First-principles data

Cu4ZnCdSi2S4Se4 (space group P1) / GGA-PBEsol / calculated min. direct gap 0.727 eV
C6H5FN2 (space group P-1), under an applied pressure of 4 GPa / r2SCAN+D3(BJ) / calculated min. direct gap 3.555 eV